First-principles data

According to vdW-DF-cx, K2ReF4Cl2 (space group P4/mmm) (at 4.5 GPa) has a spin polarization near the Fermi level of -13.07 % and a highest spin moment of any atom of 2.167 Bohr magnetons.

According to rigid-ion Morse (force field), Fe₂O₃ (space group R3̄c, #167) (uniaxial [112̄0] strain of +2%, laterally clamped) has an energy difference ΔE with respect to the unstrained lattice of 4.474 meV atom⁻¹ and a uniaxial stress (tension positive) of 7.451 GPa.

At the r2SCAN meta-GGA level, PbHgSeTe (space group R3m) (at 0.5 GPa) shows a V/N of 28.8 Å3/atom.

According to DFT (PBEsol), Cr₂AlTaSe₆ (space group R3, #146) has a ρ_calc of 6.668 g/cm^3, an average nearest-neighbor distance of 2.497 Å, a unit-cell parameter a of 6.367 Å, a c of 16.72 Å and an average distance from the Ta site to its 8 nearest neighbors of 2.640 Å.

According to PW91, a two-dimensional (2D) nanosheet of TaSnTe₄ has a work function of 4.74 eV.

According to DFT (PBEsol), MgSnH₃ (space group Cmcm, #63) (at p = 6 GPa) has a longest Sn–X distance (X = first-shell neighbor) of 2.405 Å and a relative volume variation of -11.42 %.

At the DFT (PBE) level, ordered SnSe₁.₂₅S₀.₇₅ (space group Cm, #8) (uniaxial [100] strain of +1%, laterally clamped) shows an energy difference ΔE with respect to the unstrained lattice of 0.543 meV atom⁻¹ and a uniaxial stress (tension positive) of 0.644 GPa.

According to PBE+D3(BJ), Ga4Te2SeS (space group P3m1) has an enthalpy of formation of -0.43 eV per atom.

At the DFT (PBEsol) level, Sc5AlN6 (space group P3m1) (on the lattice of In5AlN6) shows an electron effective mass of 1.33 m_0.

According to r2SCAN meta-GGA, AgIn (space group P4/mmm) (+1% biaxial strain in the (110) plane) has a DOS within ~0.2 eV of EF of 0.321 states/eV per atom, a Fermi-surface average of vF of 12.78 10⁵ m/s, an energy difference ΔE with respect to the unstrained lattice of 1.373 meV atom⁻¹ and an avg. in-plane stress (+ = tension) of 0.984 GPa.

According to GFN1-xTB (tight binding), Ge3Si (space group P-6m2) (+1% uniaxial strain along [0001]) has an energy difference ΔE with respect to the unstrained lattice of 0.892 meV atom⁻¹ and a uniaxial stress (tension positive) of 1.189 GPa.

According to r2SCAN+D3(BJ)+SOC, ordered Hf₀.₅Zr₀.₅S₂ (space group P4̄m2, #115) has a calculated band-gap energy of 1.17 eV.

At the DFT (PBEsol) level, Mn₂PtNi₅ (space group Cmmm, #65) shows a unit-cell parameter a of 7.163 Å, a unit-cell parameter b of 7.192 Å, a c of 3.559 Å, a ρ_calc of 10.84 g/cm^3, an average nearest-neighbor distance of 2.488 Å and a shortest bond length from Ni to its first coordination sphere of 2.459 Å.

According to DFT (PBEsol), VTaO4 (space group I41md) (+1% biaxial strain in the (001) plane) has a magnetic moment per atom of 0.33 μB/atom.

At the DFT (PBEsol) level, B2 CoFe shows a magnetic moment per atom of 2.23 μB/atom. Experimentally, it has a saturation moment per atom of 2.4 μB (nearly complete atomic order).

At the DFT (PBEsol) level, CaO2 (space group I4/mmm) (on the lattice of SrO2) shows a calculated minimum direct band gap of 2.629 eV.

According to PBE0, beta-GaN (at p = 4.5 GPa) has a calculated band-gap energy of 3.68 eV. In experiments on GaN (zinc blende, F-43m) at ambient pressure, the band gap is 3.28 eV (direct).

According to r2SCAN meta-GGA, In₂Ga₂PSb₃ (space group R3m, #160) (remark: doubtful) has a DOS within ~0.2 eV of EF of 0.016 states/eV per atom.

At the DFT (PBEsol) level, a two-dimensional (2D) nanosheet of CuI₂ (remark: without LO-TO splitting) shows a highest phonon wavenumber at q = 0 (without LO–TO splitting) of 201 cm^-1.

According to r2SCAN meta-GGA, Nb2WMoS8 (space group Pmm2) (+2% biaxial strain in the (010) plane, other dimensions held) has a DOS within ~0.4 eV of EF of 0.386 states/eV per atom.

According to LAK, PbCaFeNbO₆ (space group F4̄3m, #216) (remark: not the ground state) has a magnetic moment per atom of 0.50 μB/atom.

According to DFT (PBE), CrMoO₆ (space group P4/mmm, #123) has an enthalpy of formation of -1.54 eV per atom.

At the DFT (PBE) level, YInAl₂O₆ (space group R32, #155) shows a unit-cell parameter a of 5.268 Å, a c of 12.88 Å, a ρ_calc of 5.692 g/cm^3, an average nearest-neighbor distance of 1.963 Å, a shortest bond length from In to its first coordination sphere of 2.125 Å and a longest In–X distance (X = first-shell neighbor) of 2.125 Å.

At the MACE-MPA-0 (machine-learned potential) level, Ni7Pd (space group Fm-3m) shows a V/N of 11.6 Å3/atom.